First-principles data

Formula, Symmetry, Method, Average volume per atom [A^3/atom]
Sn₂BaN₂, #166, rev-vdW-DF2, 20.2